We ran PBEsol on HSE06 geometries on the carbon-tantalum pair (C_O–Ta_Zr) in monoclinic ZrO₂ (space group P2₁/c, #14) (charge 0, spin 1/2, on the O site with 4 Zr at a mean 2.21 Å, about C1 symmetry, nucleus: Zr with 6 O at 2.04 to 2.29 Å and 1 C at 2.35 Å, 2.35 Å from the atom with the most spin) (remark: not checked against measurements; this charge is never the stable one) and found that its quadrupolar coupling constant of ⁹¹Zr is -19.9 MHz.